Calculated properties

clean Cu(100) surface after uptake of 15.8 Cl atoms/nm², 1.01 nm² cell by r2SCAN+rVV10 (remark: a rebuilt layer, which a real surface needn't reach; from a provisional projection) -> average ICOHP of the Cl-Cu bonds for added Cl coordinated to 3 Cu -1.47 eV, mean chlorine–copper bond order (ICOBI) for added chlorine bound to 3 Cu 0.20
a-HfO₂ functionalized with OH at 6.7 groups/nm², surface O atom (bonded to Hf, and to Ta of the adsorbate; accepting an H bond from O; 0.1 Å below the adsorbate-free surface's top heavy atom) beside intact adsorbed TaCl5, coverage 0.84 per nm² by r2SCAN on r2SCAN+rVV10 geometries (remark: one small patch, and a learned potential made the glass; a bond of the surface opens) -> Bader effective charge of oxygen in the ground state -1.19 e, Bader charge of O with the core hole (hole charge included) -0.75 e
LaPdCd₂ (Cmcm), r2SCAN structure, axes a < c < b by r²SCAN -> G/A (ballistic) across (111) 0.402 ×10¹⁵ S/m²
gaseous Al(SH)3, name: tris(sulfanyl)aluminium by ωB97X-D3(BJ) -> E_ZPE 0.795 eV, lowest normal-mode frequency (harmonic) 120 1/cm, maximum harmonic wavenumber ν̃_max 2747 1/cm